At the HSE06 on r2SCAN geometries level, a Zn atom (bonded to 5 O; to 4 O without the defect; 2.69 Å from the defect) at interstitial H (charge -1; as a hydroxyl; nearest metals Ga at 2.3 Å, Zn at 2.4 Å, Zn at 2.6 Å, Zn at 2.7 Å and Zn at 3.0 Å) in gallium zinc oxide (amorphous, 1 Ga per 2 Zn) (remark: such values missed their lab check; a learned potential made the glass; metals trap two of the electrons, and in HSE06 such forms are almost never as stable as charge +1; includes a lasting rearrangement of the glass) shows a ⁶⁷Zn quadrupolar coupling constant C_Q of -14.0 MHz.
At the HSE06 on r2SCAN geometries level, a Zn atom (bonded to 4 O; 3.58 Å from the defect) at an O vacancy holding two H (charge +2; as one H on metal and a hydroxyl; the missing O was bonded to 2 In and 2 Zn; nearest metals Zn at 1.9 Å, In at 2.4 Å, Zn at 2.7 Å, In at 2.7 Å and Zn at 3.1 Å) in indium zinc oxide (amorphous, 1 In per 2 Zn) (remark: such values missed their lab check; a learned potential made the glass) shows a ⁶⁷Zn quadrupolar coupling constant C_Q of 25.9 MHz.
At the DFT (r2SCAN) level, a Zn atom (bonded to 4 O; to 5 O without the defect; 2.37 Å from the defect) at an O vacancy holding one H (charge -1; as H on metal; the missing O was bonded to 4 Zn; nearest metals Zn at 1.6 Å, Zn at 1.8 Å, Zn at 1.8 Å, Zn at 2.5 Å and Zn at 3.4 Å) in amorphous Ga-Zn oxide (Ga:Zn = 1:5) (remark: such values missed their lab check; a learned potential made the glass; metals trap two of the electrons, and in HSE06 such forms are almost never as stable as charge +1; the sign means little, as η is near 1) shows a ⁶⁷Zn quadrupolar coupling constant C_Q of 19.6 MHz and an electric-field-gradient (EFG) asymmetry η of 0.98.
At the HSE06 on r2SCAN geometries level, a Zn atom (bonded to 4 O; 2.97 Å from the defect) at interstitial H (charge -1; as a hydroxyl; nearest metals Zn at 2.2 Å, Zn at 2.4 Å, Ga at 2.4 Å, Zn at 2.7 Å and Zn at 2.8 Å) in amorphous indium gallium zinc oxide with an atomic ratio of In:Ga:Zn = 1:3:6 (remark: such values missed their lab check; a learned potential made the glass; metals trap two of the electrons, and in HSE06 such forms are almost never as stable as charge +1; includes a lasting rearrangement of the glass) shows a ⁶⁷Zn quadrupolar coupling constant C_Q of 28.9 MHz.
According to LAK on r2SCAN geometries, a Zn atom (bonded to 3 O and 1 H; to 4 O without the defect; 1.88 Å from the defect) at an O vacancy holding one H (charge -1; as H on metal; the missing O was bonded to 4 Zn; nearest metals Zn at 1.9 Å, Zn at 1.9 Å, Zn at 2.0 Å, Zn at 2.5 Å and In at 3.0 Å) in indium zinc oxide (amorphous, 1 In per 5 Zn) (remark: such values missed their lab check; a learned potential made the glass; it may ionize in a larger cell; metals trap two of the electrons, and in HSE06 such forms are almost never as stable as charge +1) has a ⁶⁷Zn quadrupolar coupling constant C_Q of 29.0 MHz.
At the LAK on r2SCAN geometries level, a Zn atom (neighbours O at 1.88, 2.00 and 2.08 Å; H at 1.62 Å; nearest metal In at 2.82 Å; 1.62 Å from the defect) at interstitial H (charge -1; as H on metal; nearest metals Zn at 1.6 Å, In at 1.9 Å, Zn at 2.4 Å, Zn at 2.5 Å and Ga at 2.9 Å) in amorphous indium gallium zinc oxide with an atomic ratio of In:Ga:Zn = 2:1:3 (remark: such values missed their lab check; a learned potential made the glass; usually not the lowest form at this charge) shows a ⁶⁷Zn quadrupolar coupling constant C_Q of -28.1 MHz and an electric-field-gradient (EFG) asymmetry η of 0.22.